First-principles data

crystal	system	method	remark	result
amorphous SiO2 with 4.1 F per nm²	N atom (bonded to H and 2 C; donating an H bond to F) of intact adsorbed imidazole, coverage 0.69 per nm²	r²SCAN+rVV10	one small patch, and a learned potential made the glass; the surface is metastable, as it has a lower form	r(N-H) 1.01 angstrom; shortest N–C bond length 1.33 angstrom; max. N-C bond distance 1.37 angstrom; H···F distance as donor D in D–H···F 2.02 angstrom; vertical distance above the highest heavy atom of the adsorbate-free surface -1.2 angstrom
β-Si3N4(0001) with 6.0 NH2 and 6.0 NH per nm²	surface N atom (bonded to H and Si, and to C of the adsorbate; accepting an H bond from N, donating an H bond to N; level with the adsorbate-free surface's top heavy atom) beside reacted CH2 (turned into CH3 (with H from the slab, on N)), coverage 0.67 per nm²	r²SCAN+rVV10	other products may be lower	r(N-H) 1.01 angstrom; r(N-Si) 1.73 angstrom; interatomic distance of the N-C bond (substrate to adsorbate) 1.46 angstrom; H···A hydrogen-bond length (accepted from N) 2.27 angstrom; H···N distance as donor D in D–H···N 2.09 angstrom